Calculated properties

r²SCAN+U run on cesium nickel technetium oxide (CsNiTc2O8) (P-1) finished: 5p orbital population per Cs atom (occupied states) = 6.0, mean energy of the filled cesium 5p states measured from the Fermi level = -8.82 eV, 3d orbital population per Ni atom (occupied states) = 8.2, mean energy of the filled nickel 3d states measured from the Fermi level = -4.50 eV, 4d orbital population per Tc atom (occupied states) = 4.3, mean energy of the filled technetium 4d states measured from the Fermi level = -7.26 eV